monoclinic gallium sesquioxide, Zr_Ga center, octahedrally coordinated Ga site, q = +1 by r2SCAN => Zr–O distance (5th to 6th nearest O atoms) 2.19 angstrom, k_stretch(Zr–O) for the 5th–6th nearest O 3.5 eV/Å²
bixbyite diindium trioxide, Zr_In center, C2 site of the In sublattice, net charge +1 by r2SCAN => Zr-O bond length (2 nearest O atoms) 2.07 angstrom, spring constant along the Zr–O axis for each of the 2 nearest O atoms 7.1 eV/Å², interatomic distance r(Zr–O) to the 3rd through 4th closest O atoms 2.10 angstrom, Zr–O stretching force constant for the 3rd to 4th nearest O atoms 6.3 eV/Å², Zr–O distance (5th to 6th nearest O atoms) 2.20 angstrom, k_stretch(Zr–O) for the 5th–6th nearest O 3.3 eV/Å²
rutile tin(IV) oxide, Zr_Sn center, zero net charge by PBEsol => Zr-O bond length (2 nearest O atoms) 2.09 angstrom, spring constant along the Zr–O axis for each of the 2 nearest O atoms 5.4 eV/Å², interatomic distance r(Zr–O) to the 3rd through 6th closest O atoms 2.09 angstrom, Zr–O stretching force constant for the 3rd to 6th nearest O atoms 6.0 eV/Å²